Calculated properties

formula  symmetry  case  method  remark  total spin moment ms of the cell [μB]  largest atomic spin magnetic moment [μB]
8H-ZnS  -  Ru replacing Zn (RuZn) (site 2 of 4), on 1 of 24 sublattice sites  SCAN0  -  2  1.574
Ga5AlP6  P-4m2, tetragonal  Si replacing Ga (SiGa) (site 3 of 3), on 1 of 20 sublattice sites  PBEsol+D3(BJ)  doubtful  0.400  0.036
C40 CrSi2  P6_222, hexagonal  Cu replacing Si (CuSi), on 1 of 18 sublattice sites  WC  doubtful: the moment doesn't fit the electron count, so bands are partly filled on this k-mesh  1.921  0.318
MnBiNbO5  P1, triclinic  Cd replacing Bi (CdBi), on 1 of 4 sublattice sites  DFT-PBEsol  -  1  4.087
BeCu2Cl4  I-42m  neutral Be vacancy, 35-atom cell  DFT-PBEsol  -  1.929  0.158
Mg2InCr3S8  R-3m  Zn substituting for Cr, 1 in 6  AK13  not the ground state  14  3.170
KICl2  R-3m, rhombohedral  Te replacing I (TeI), on 1 of 7 sublattice sites  DFT-HSE06  -  1  0.484
CsGaS3  P2_1/c, monoclinic  Ge replacing Ga (GeGa), on 1 of 8 sublattice sites  r2SCAN+rVV10  -  1  0.192
ZnAs2  P21/c  Mn substituting for As (site 3 of 4), 1 in 16  OFR2  -  4  3.897
In5AlP4Sb2  Pmm2, orthorhombic  neutral Sb-on-In antisite (SbIn) (next to 3 P and 1 Sb), calculated in a cell of 24 atoms  DFT-r2SCAN  -  0.000  0.000
Al4PAs3  R3m, rhombohedral  neutral Al monovacancy (VAl) (site 1 of 4), calculated in a cell of 32 atoms  DFT-PBEsol  doubtful  0.185  0.028
KCN  Pmmn  S substituting for N, 1 in 8  v2-sregTM  -  1.005  0.339